Formula	Space group	Case	Theory	Remark	Result
Rb4Pt3S5	Fmmm	-	r2SCAN meta-GGA	-	density 5.62 g/cm³; energy above competing phases 21 meV/atom; cohesive energy 3.89 eV/atom
K2SeTe	Pnma	-	HSE06+D3	-	volume 32 Å³ per atom
Cu4Ga9Mn2	P-3m1	-	r2SCAN meta-GGA	-	density 7.30 g/cm³; energy above competing phases 43 meV/atom; cohesive energy 3.27 eV/atom; states at Fermi level 0.26 per eV per atom
CsNaSn2Sb2	P3m1	temperature: 600, bands: hse06, carriers: electrons, doping: 19	r2SCAN's bands fitted to HSE06's (with spin-orbit coupling)	-	band gap of the bands used, in HSE06 with spin-orbit coupling 0.34 eV
AuHo	Cmcm	-	r2SCAN meta-GGA	4f moments left out	net magnetic moment 0.0 μB per atom
GaOsP	Aea2	-	r2SCAN meta-GGA	-	formation energy -0.2 eV per atom
Tl3BiO3	R3	-	r2SCAN meta-GGA	-	net magnetic moment 0.0 μB per atom
MnAlGe (manganese aluminum germanide)	Imm2	-	r2SCAN meta-GGA	-	shear modulus 67 GPa; Young's modulus 159 GPa
O6Si2W	C2/c	-	r2SCAN+U	-	free path beyond which half of the heat is carried at 300 K by the Boltzmann equation in r2SCAN+U 17.2 nm; share of the heat-carrying phonons' scattering that is by four-phonon collisions at 300 K by the Boltzmann equation in r2SCAN+U 13.6 %
AuLuO2	R-3m	(01-12)-oriented surface	r2SCAN meta-GGA	-	ionization potential 5.2 eV
Cs7LiPb8	C2/c	-	r2SCAN+rVV10	-	density 6.00 g/cm³; energy above competing phases 49 meV/atom; cohesive energy 2.35 eV/atom
RbLi2I3	Imm2	-	HSE06 hybrid DFT	-	calculated band gap 4.7 eV
PbSr2	Pnma	(1 1 2)-oriented surface	r2SCAN meta-GGA	-	surface energy 0.6 J/m²
Lu2HfO5	Cmcm	-	r2SCAN meta-GGA	-	calculated band gap 4.5 eV
MnNi2S3	Imm2	-	r2SCAN meta-GGA	-	density 4.17 g/cm³; energy above competing phases 80 meV/atom; cohesive energy 4.18 eV/atom; states at Fermi level 0.56 per eV per atom
Be5Cu2Ni5Zn2	P4mm	-	r2SCAN meta-GGA	-	formation energy -0.3 eV per atom
CoMn9N12Zn2	P3m1	-	r2SCAN meta-GGA	-	net magnetic moment 0.3 μB per atom
elpasolite F6FeK2Na	-	-	r2SCAN meta-GGA	-	calculated least direct gap 2.85 eV
BaPbTi2O6	Amm2	-	r2SCANh	-	formation energy -3.0 eV per atom
ErSe2Tl	R-3m	-	HSE06 hybrid DFT	without spin-orbit coupling	assured complexity factor of the holes in HSE06 1.2; assured density-of-states mass of the holes in HSE06 0.29 mₑ; complexity factor of the electrons in HSE06 5.3; electron mass in HSE06, in the lightest direction 0.59 mₑ; electron mass in HSE06, in the heaviest direction 0.95 mₑ; least vertical distance from the electrons' band to the next, near its edge, in HSE06 0.10 eV
C3NTa6	R3	-	r2SCAN meta-GGA	-	density 14.91 g/cm³; energy above competing phases 75 meV/atom; cohesive energy 8.25 eV/atom; states at Fermi level 0.45 per eV per atom
Mg2Al3O6	I-43m	gap: G0W0	G₀W₀@r2SCAN	-	calculated least direct gap by G0W0, before the exciton 4.00 eV
Si7As5	P2/m	-	r2SCAN meta-GGA	-	formation energy -0.1 eV per atom
CaMo2O4	P-1	temperature: 900, bands: hse06, carriers: electrons, doping: 19	strained cells' levels (r2SCAN, without spin-orbit coupling)	-	electrons' deformation potential 1.7 eV
BeMgTe2	I-42d	(1 1 0)-oriented surface	r2SCAN+rVV10	-	surface energy 0.5 J/m²
AlSnTa6	Pm-3	(3 2 1)-oriented surface	DFT (PBEsol)	-	work function 4.1 eV
Sr2LaV2O7	I4/mmm	-	r2SCAN meta-GGA	-	largest atomic moment 1.10 μB; magnetisation 0.00 T; size of the spin polarisation at Fermi level 0.00 %; lead of parallel spins over the best other order -19 meV per magnetic atom
Bi(CO3)F	Amm2	-	rev-vdW-DF2	-	net magnetic moment 0.0 μB per atom
Al3Ru	Pm-3m	-	r2SCAN meta-GGA	-	shear modulus 75 GPa; Young's modulus 194 GPa
Ge2O6Pd	P42/mnm	-	r2SCAN meta-GGA	-	bulk modulus 246 GPa
NiO5Ti2	Cmcm	-	r2SCAN+U	-	shear modulus 75 GPa; Young's modulus 197 GPa
K2Te2Zn	Ibam	-	r2SCAN+rVV10	-	formation energy -1.0 eV per atom